{"formula": "tetragonal LaScP (lanthanum scandium phosphide)", "sg": "I4/mmm", "case": "Zr dopant on a Sc site, 10% Zr-doped", "xc": "DFT-PBEsol", "DOS within ~0.4 eV of EF [states/eV per atom]": 1.188}
{"formula": "hexagonal Co3Si (cobalt silicide)", "sg": "P63/mmc", "case": "Pb dopant on a Co site, 1/18 substitution", "xc": "hybrid DFT (HSE06)", "DOS within ~0.4 eV of EF [states/eV per atom]": 0.438}
{"formula": "orthorhombic ZrPtGe (zirconium platinum germanide)", "sg": "Pnma", "xc": "DFT (r2SCAN)", "remark": "doubtful: the average over energy may be far from the value at the Fermi level itself, and can even change the other way", "DOS within ~0.4 eV of EF [states/eV per atom]": 0.244}
{"formula": "trigonal Ge9Si2C", "sg": "P3m1", "case": "Bi dopant on a Si site (site 2 of 2), 1/6 substitution", "xc": "HSE12", "DOS within ~0.4 eV of EF [states/eV per atom]": 0.085}
{"formula": "orthorhombic intermetallic VW5Mo6", "sg": "Immm", "case": "neutral Mo vacancy defect (next to 1 V and 7 W), 24 atoms/cell", "xc": "HSEsol", "DOS within ~0.4 eV of EF [states/eV per atom]": 0.404}
{"formula": "trigonal TaSn4S7Se3", "sg": "P3m1", "case": "neutral Se vacancy defect (site 2 of 3), 45 atoms/cell", "xc": "rVV10", "DOS within ~0.4 eV of EF [states/eV per atom]": 0.230}
{"formula": "rhombohedral Zr6Ti12O (zirconium titanium oxide)", "sg": "R-3m", "xc": "DFT-PBEsol", "DOS within ~0.4 eV of EF [states/eV per atom]": 1.192}
{"formula": "Pd2AgSn", "sg": "P4/mmm", "case": "neutral Pd-on-Sn antisite, 32-atom cell", "xc": "hybrid DFT (HSE06)", "DOS within ~0.4 eV of EF [states/eV per atom]": 0.304}
{"formula": "hexagonal Fe3PbGe2 (iron lead germanide)", "sg": "P6/mmm", "xc": "v2-sregTM", "DOS within ~0.4 eV of EF [states/eV per atom]": 0.808, "spin polarization near EF [%]": -25.21, "largest local magnetic moment (spin contribution) [Bohr magnetons]": 1.820}
{"formula": "cubic intermetallic HfRuCoAl", "sg": "F-43m", "case": "Ga dopant on an Al site, 1/8 substitution", "xc": "DFT (LDA)", "DOS within ~0.4 eV of EF [states/eV per atom]": 0.268}
{"formula": "orthorhombic Cu2GeTe3", "sg": "Imm2", "case": "Cd dopant on a Cu site, 25% Cd-doped", "xc": "hybrid DFT (HSE06)", "DOS within ~0.4 eV of EF [states/eV per atom]": 0.112}
{"formula": "tetragonal MgLaAgSi2 (magnesium lanthanum silver silicide)", "sg": "I-4m2", "case": "neutral Ag-on-La antisite, 25 atoms/cell", "xc": "r2SCAN+SOC", "DOS within ~0.4 eV of EF [states/eV per atom]": 0.289}
{"formula": "tetragonal intermetallic RuPt4Pd", "sg": "P4/mmm", "xc": "HSE12", "remark": "doubtful: the cells may be in different spin or electronic states, so their differences needn't come from the stated change", "DOS within ~0.4 eV of EF [states/eV per atom]": 0.804}
{"formula": "BaMg2AgSi", "sg": "I4mm", "case": "neutral Ag vacancy, 25-atom cell", "xc": "DFT-PBEsol", "DOS within ~0.4 eV of EF [states/eV per atom]": 0.468}
{"formula": "CaScB4", "sg": "P6/mmm", "case": "Lu substituting for Sc, 1 in 4", "xc": "rMS-RPBEl", "DOS within ~0.4 eV of EF [states/eV per atom]": 0.218}
{"formula": "TaSn3S8", "sg": "P2/m", "xc": "AM05", "DOS within ~0.4 eV of EF [states/eV per atom]": 0.175}